Simulation summary

Crystal & Space group & Case & Theory & Remark & Result & experiment \\
\hline
A15 V3Sn & - & lead-for-tin substitution, 25% Pb doping & DFT (PBE) & doubtful & density of states within about 0.4 eV of the Fermi level 1.207 states/eV per atom & - \\
(100)-oriented Ni2Cu5 surface & C2/m & 12.3 Å thick & r2SCAN meta-GGA & - & work function 4.59 eV & - \\
Pd & Fm-3m & (111) surface, 13.4 Å film & DFT-LDA & - & density of states within about 0.2 eV of the Fermi level 2.207 states/eV per atom & - \\
Y2ScAlO6 & P-6m2 & neutral interstitial hydrogen, supercell size: 30 atoms & DFT (PBEsol) & doubtful & largest spin moment on one atom 0.244 μB & - \\
(110)-oriented FeNi2Zn surface & Pmmm & 6.1 Å thick & DFT (PBEsol) & - & surface energy 1.96 J/m2 & - \\
ZnO & F-43m & (110) surface, 4.9 Å film & PBE0@PBE & - & theoretical band gap 3.90 eV & bulk ZnO (zinc blende, F-43m): band gap = 3.27 eV \\
(100)-oriented TiNiSi2 surface & Pmn2_1 & 3.8 Å thick & r²SCAN+rVV10 & - & theoretical band gap 0.00 eV & - \\
ZnHgSSe & Pmm2 & chlorine-for-selenium substitution, doped with 12.5% chlorine and biaxially strained by +3% in the (001) plane (tetragonal {001}) & DFT (PBEsol) & - & theoretical gap between filled and empty levels 0.000 eV & - \\
SnCu & - & thin film exposing the (10-10) face, around 7 Å in thickness & DFT (PBEsol) & - & lattice constant a 4.120 Å; lattice constant b 4.981 Å; mean distance to the nearest neighbour 2.541 Å; height between the outermost atoms 5.459 Å & - \\
(11-20)-oriented Ga2AlP3 surface & P3m1 & 9.7 Å thick & PET-MAD-S 1.6 (machine-learned potential) & - & surface energy 0.93 J/m2 & - \\
(010)-oriented HfTiSi2 surface & P2_1/m & 3.7 Å thick & r2SCAN meta-GGA & - & work function 4.20 eV & - \\
SrSnS3 & Pnma & neutral antisite tin on the sulfur sublattice (next to 1 Sn), supercell size: 40 atoms & r2SCAN meta-GGA & - & largest shift of a host atom 0.409 Å & - \\